First-principles data

crystal & symmetry & system & method & remark & result & experiment \\
\hline
ordered Mg$_{0.25}$Zn$_{0.25}$Cd$_{0.5}$O & Cmc2$_{1}$ & - & PBEsol & - & formation enthalpy -1.53 eV atom⁻¹ & - \\
Ta$_{2}$NbC$_{3}$ & P$\bar{3}$m1 & (10$\bar{1}$0) surface plane, film thickness 10.9 Å & BLYP & doubtful: it includes the strain energy of another functional's geometry & surface energy γ 2.62 J/m^2 & - \\
CdHgTe2 & P3m1 & (11-20) surface, 4.7 Å film & PW91 & - & valence band maximum below the vacuum level 5.43 eV & - \\
titanium(II) selenide & Pnma & neutral Ti$_{Se}$ defect, supercell of 32 atoms & r2SCAN & - & near-Fermi-level density of states (DOS, window half-width ≈ 0.4 eV) 0.672 states/eV per atom & - \\
Mg3CdHg5Zn3S12 & P31m & neutral Hg vacancy (site 2 of 3), 24-atom cell & LDA & doubtful: the moment doesn't fit the electron count, so bands are partly filled on this k-mesh & theoretical maximum gap around the Fermi energy 0.720 eV; theoretical occupied-unoccupied gap 0.000 eV & - \\
ordered HgSe$_{0.5}$Te$_{0.5}$ & R3m & Al$_{Hg}$ defect (next to 3 Se and 1 Te), 1-in-14 replacement & r2SCAN & - & theoretical occupied-unoccupied gap 0.000 eV & - \\
Bi₂MgSn & R3m, #160 & - & SevenNet-l3i5 (machine-learned potential) & - & atomic volume 39.8 Å³/atom & - \\
Cs$_{2}$TlGaCl$_{3}$F$_{3}$ & R3m & - & PBE & - & electron effective mass m* 0.46 m0 & - \\
SrPb$_{2}$Ti$_{3}$O$_{9}$ & P4mm & - & MACE-MPA-0 (machine-learned potential) & - & single-crystal elastic constant C44 30.32 GPa; Poisson's ratio (Hill) 0.263 & - \\
delta-titanium mononitride & - & - & PET-OMAD-S (machine-learned potential) & - & compression modulus 283 GPa & bulk modulus 318 GPa (rock-salt) \\
MnCdV$_{2}$O$_{7}$ & C2 & - & PET-OMat-S (machine-learned potential) & not the ground state & G$_{VRH}$ 25.50 GPa; Hill Young's modulus E$_{H}$ 69.39 GPa; max. Γ phonon freq. (computed cell) 875.8 cm⁻¹; energy of mixing ΔE$_{mix}$ (reference states: Mn$_{2}$V$_{2}$O$_{7}$ and Cd$_{2}$V$_{2}$O$_{7}$, both in space group C2/m) -0.358 meV/atom; Poisson's ratio (Hill) 0.361; longitudinal acoustic velocity (polycrystalline average) 5.366 km s⁻¹ & - \\
CdPb$_{3}$Se$_{4}$ & Pm$\bar{3}$m & - & PBE & - & compression modulus 48 GPa & - \\